DFT results

AgI2⁻ (aq), linear complex, total spin 0 | ωB97M-V/SMD//B3LYP-D4 with no outer waters | net atomic charge of silver from intrinsic atomic orbitals 0.48 e | average net charge per I ligand from IAO population analysis -0.74 e
aqueous [Ag(C2O4)(H2O)2]⁻, roughly tetrahedral, singlet, ligand bound by 2 carboxyl O; ligand, in any protonation state: oxalate | ωB97M-V/SMD//B3LYP-D4 with no outer waters | net atomic charge of silver from intrinsic atomic orbitals 0.75 e | intrinsic atomic orbital charge on the oxalate ligand -1.86 e | mean net charge per inner-sphere water molecule in the intrinsic atomic orbital basis 0.05 e | maximum hydrogen IAO charge 0.429 e